When the band of the Si-Si stretch of SiH3 bonded to Si (mixed with the motion of the slab's own bonds; 2 modes per cell) at the reacting site after the step Si2H6(g) → SiH3* + SiH3* (at an adatom and the nearest rest atom (bare Si and bare Si)) on clean Si(111)-2×2 with adatoms (cell area 1.5 nm²) is calculated with r²SCAN+rVV10 (remark: not checked against measurements; this method's intensities are noisy on Si and Ge, and weak ones by twofold or more; the product may have lower forms; less sure, as it couples to atoms that were held), the IR intensity per cell with the field normal to the surface is 4.3 km/mol.
When the band of the antisymmetric deformation of SiH3 bonded to C (the higher in wavenumber of 2 such; one mode per cell) at the reacting site after the step SiH4(g) → SiH3* + H* (at two bonded surface atoms (bare Si and bare C)) on SiC(11-20) (4H polytype, otherwise H-capped) (cell area 1.1 nm²) is calculated with DFT-PBEsol (remark: not checked against measurements; the product may have lower forms; rough, from few k-points), the sum of the two in-plane components of the infrared intensity per cell is 17 km/mol.